Computed values

Within PBEsol, the solute Ag on the (111) surface of Cu (space group Fm-3m) (unreconstructed, with the A step (close-packed, with a square microfacet), on the vicinal (557) surface with terraces 12.4 Å wide, one Ag per 7.6 Å of step, with Ag as an adatom on the terrace, in an fcc hollow) (remark: converged only to about 0.04 eV) is found to have a work function change relative to the clean surface of -0.36 eV.